* FrGdMo2O8 [P2/c, No. 13]: r²SCAN+U mean Bader charge (Fr) 0.93 e, mean Bader charge (Gd) 2.27 e, mean Bader charge (Mo) 2.78 e, mean Bader charge (O) -1.09 e
* Y3RhAg2 [Cmmm]: r2SCAN resistivity times mean free path along worst axis 15.3 ×10⁻¹⁶ Ω m²
* PdCuAl2 [P4/mmm]: r2SCAN plasma frequency 7.42 eV, rms Fermi velocity 12.0 ×10⁵ m/s, resistivity times mean free path 10.9 ×10⁻¹⁶ Ω m², lowest plasma frequency 7.39 eV, highest plasma frequency 7.43 eV, resistivity times mean free path along best axis 10.8 ×10⁻¹⁶ Ω m²
* Ti6Zn2CN [Fm-3m, No. 225]: r2SCAN permittivity at 633 nm (ε1) 3.9, permittivity at 633 nm (ε2) 26
* Bi2Mo3O12 [C2/c]: r2SCAN electrons per atom (filled shells, Bi 6s) 1.8, band centre from the valence band top (filled shells, Bi 6s) -7.96 eV, electrons per atom (filled shells, Bi 6p) 1.1, band centre from the valence band top (filled shells, Bi 6p) -4.24 eV, electrons per atom (filled shells, Mo 4d) 3.4, band centre from the valence band top (filled shells, Mo 4d) -4.34 eV
* MnCmTeO6 [C2/c, No. 15]: r²SCAN+U electron density of states mass 3.8 m_e, effective density of conduction states at 300 K 1.8e+20 per cm³, distance to the next conduction band of its spin 0.05 eV, hole mass 7.0 m_e, hole density of states mass 5.8 m_e, effective density of valence states at 300 K 3.5e+20 per cm³
* RuRhGaSn [F-43m]: r2SCAN states at the Fermi level per eV per atom of its element (Ru 4d) 0.65, states at the Fermi level per eV per atom of its element (Rh 4d) 0.42, states at the Fermi level per eV per atom of its element (Ga 4s) 0.082, states at the Fermi level per eV per atom of its element (Ga 4p) 0.087, states at the Fermi level per eV per atom of its element (Sn 5s) 0.066, states at the Fermi level per eV per atom of its element (Sn 5p) 0.095
* La6Bi3As2Te [C2/m]: r²SCAN+rVV10 elastic constant (C46) -9.6 GPa
* Ni8ZnSi2 [Immm]: r2SCAN colour CIELAB (L*) 83, colour CIELAB (a*) 0.00, colour CIELAB (b*) 8, colour CIELAB (C*) 8
* Bi5S7 [C2/m, No. 12]: r²SCAN+rVV10 (remark: metallic, and in good metals electrons carry most of the heat) bulk over shear modulus 3.01, longitudinal sound speed 3.06 km/s, transverse sound speed 1.47 km/s, mean sound speed 1.65 km/s, Debye temperature 167 K, minimum lattice thermal conductivity 0.38 W/(m K)
* CrPSe2S2 [C2/m, No. 12]: r²SCAN+rVV10 elastic constant (C11) 120 GPa, elastic constant (C12) 32.9 GPa, elastic constant (C13) 16.1 GPa, elastic constant (C22) 79.7 GPa, elastic constant (C23) 9.3 GPa, elastic constant (C33) 26.3 GPa
* Pd2Pt2Zn [Immm, No. 71]: r2SCAN permittivity at 633 nm (ε1) -15, permittivity at 633 nm (ε2) 25
* C7H7BrOS [P2_12_12_1, No. 19]: r²SCAN+rVV10 volume 11.7 Å³/atom
* CdSnSbAs [Cc, No. 9]: r²SCAN+rVV10 volume 31.1 Å³/atom
* VSe4Br [C2/c, No. 15]: r²SCAN+rVV10 volume 23.9 Å³/atom
* ZrMoN [P4/nmm, No. 129]: r2SCAN mean Bader basin volume (Zr) 11.6 Å³, mean Bader basin volume (Mo) 17.0 Å³, mean Bader basin volume (N) 11.8 Å³
* ordered TeBr0.5Cl0.5 [C2/m, No. 12]: r²SCAN+rVV10 mean electron effective mass 0.34 m_e
* ZnFeF5 [P2_1/c, No. 14]: r²SCAN+U shifted to the HSE06 gap refractive index at long wavelengths 1.54, electronic permittivity 2.38, refractive index at 589 nm 1.56, birefringence at long wavelengths 0.029, birefringence at 589 nm 0.033, Abbe number 40
* RbAgCoBr4 [P2_1/m, No. 11]: r²SCAN+U+rVV10 formation energy -0.97 eV/atom
* BaCu(SeO4)2 [P-1, No. 2]: r2SCAN electron density of states mass 21 m_e, effective density of conduction states at 300 K 2.5e+21 per cm³, distance to the next conduction band of its spin 1.70 eV, hole mass 26 m_e, hole density of states mass 14 m_e, effective density of valence states at 300 K 1.4e+21 per cm³
* Pd5S2 [C2/c, No. 15]: r2SCAN shear modulus 25.7 GPa, Young's modulus 72.5 GPa, Poisson ratio 0.41, density 9.28 g/cm³, hydrostatic bulk modulus 129 GPa, universal anisotropy index 0.89
* LaBeThN3 [P2_1/m, No. 11]: r2SCAN mean electron effective mass 0.61 m_e
* La2GeMoO8 [I-4]: r2SCAN distance to the next valence band 0.00 eV
* Hf2AgIn [P4/mmm, No. 123]: r2SCAN plasma frequency 4.58 eV, rms Fermi velocity 4.79 ×10⁵ m/s, resistivity times mean free path 12.1 ×10⁻¹⁶ Ω m², lowest plasma frequency 3.84 eV, highest plasma frequency 4.91 eV, resistivity times mean free path along best axis 10.2 ×10⁻¹⁶ Ω m²